Calculated properties

When Na6As2S7 (R3) is calculated with DFT (r2SCAN), the net magnetization is 0.0 μB/atom. When the strontium gallium titanium oxide Sr<sub>3</sub>Ga<sub>2</sub>TiO<sub>8</sub> (Pca2<sub>1</sub>) is calculated with DFT (r2SCAN), the net magnetization is 0.0 μB/atom. When the sodium lithium zirconium nitride NaLi<sub>3</sub>Zr<sub>2</sub>N<sub>4</sub> (P3m1) is calculated with DFT (r2SCAN), the net magnetization is 0.0 μB/atom. We ran r2SCAN+rVV10 on aluminium triiodide (AlI<sub>3</sub>) (Imm2) and found that its net magnetization is 0.0 μB/atom. When the lithium magnesium palladium oxide Li<sub>2</sub>MgPdO<sub>3</sub> (Pmmn) is calculated with DFT (r2SCAN), the net magnetization is 0.0 μB/atom. We ran r2SCAN+rVV10 on the thallium mercury tin sulfide Tl<sub>2</sub>HgSnS<sub>4</sub> (I-42m) and found that its net magnetization is 0.0 μB/atom. We ran DFT (r2SCAN) on the rubidium sodium lutetium fluoride Rb<sub>5</sub>Na<sub>7</sub>Lu<sub>4</sub>F<sub>24</sub> (P2) and found that its net magnetization is 0.0 μB/atom. We ran DFT-PBEsol on the lithium palladium hydride LiPdH (P-6m2) and found that its net magnetization is 0.0 μB/atom. We ran DFT (r2SCAN) on the cesium zinc arsenide CsZn₄As₃ (No. 215) and found that its net magnetization is 0.0 μB/atom. When lutetium hexaboride (LuB<sub>6</sub>) (Pm-3m) is calculated with DFT (r2SCAN), the net magnetization is 0.0 μB/atom. We ran DFT (r2SCAN) on intermetallic Sc<sub>3</sub>Mg (Pm-3m) and found that its net magnetization is 0.6 μB/atom. When the calcium tantalum nitride CaTaN<sub>2</sub> (P6<sub>3</sub>/mmc) is calculated with r2SCAN+rVV10 (remark: the magnetic order is undecided), the net magnetization is 0.1 μB/atom. When LuAu2Al (Fm-3m) is calculated with DFT (r2SCAN), the net magnetization is 0.0 μB/atom. We ran r2SCAN+rVV10 on TaOI<sub>2</sub> (Pmma) and found that its net magnetization is 0.0 μB/atom. When the strontium ytterbium sulfide Sr<sub>4</sub>YbS<sub>5</sub> (I4/m) is calculated with DFT (r2SCAN), the net magnetization is 0.0 μB/atom. When vacancy-ordered double perovskite rubidium hexabromotitanate(IV) is calculated with r2SCAN+rVV10, the net magnetization is 0.0 μB/atom. We ran HSE06+D3 on intermetallic NaMgBi (Pnma) and found that its net magnetization is 0.0 μB/atom. We ran r2SCAN+rVV10 on the tantalum niobium telluride TaNb<sub>2</sub>Te<sub>4</sub> (P2<sub>1</sub>/m) and found that its net magnetization is 0.0 μB/atom. We ran r2SCAN+rVV10 on the rubidium copper aluminum antimonide Rb<sub>2</sub>CuAlSb<sub>2</sub> (Pmmn) and found that its net magnetization is 0.0 μB/atom. We ran r2SCAN+rVV10 on the lithium antimonide Li<sub>2</sub>Sb (Cmcm) and found that its net magnetization is 0.0 μB/atom. When magnesium metaniobate (MgNb<sub>2</sub>O<sub>6</sub>) (P-3) is calculated with DFT (r2SCAN), the net magnetization is 0.0 μB/atom. We ran DFT (r2SCAN) on NaLi5Sn2 (R-3m) and found that its net magnetization is 0.0 μB/atom. We ran optB86b-vdW on SnGeS2 (Pmn21) and found that its net magnetization is 0.0 μB/atom. When ordered Hf<sub>0.5</sub>Zr<sub>1.5</sub>Sb (P-4m2) is calculated with DFT (r2SCAN), the net magnetization is 0.0 μB/atom. When intermetallic Li<sub>6</sub>BaPd<sub>2</sub> (P6/mmm) is calculated with DFT (r2SCAN), the net magnetization is 0.0 μB/atom. We ran DFT (r2SCAN) on intermetallic IrBe<sub>3</sub> (Pm-3m) and found that its net magnetization is 0.0 μB/atom. We ran DFT (r2SCAN) on NaHgF3 (R3c) and found that its net magnetization is 0.0 μB/atom. We ran r2SCAN+rVV10 on Cd2Cl5(CN) (Cm) and found that its net magnetization is 0.0 μB/atom. We ran rev-vdW-DF2 on Na(NH3)I (Cc) and found that its net magnetization is 0.0 μB/atom. We ran DFT (r2SCAN) on potassium acid carbonate (KHCO<sub>3</sub>) (P1) and found that its net magnetization is 0.0 μB/atom. We ran DFT (r2SCAN) on the lithium magnesium oxide Li<sub>2</sub>MgO<sub>2</sub> (P-3m1) and found that its net magnetization is 0.0 μB/atom. We ran DFT (r2SCAN) on Lu<sub>2</sub>TeS<sub>2</sub> (Immm) and found that its net magnetization is 0.0 μB/atom.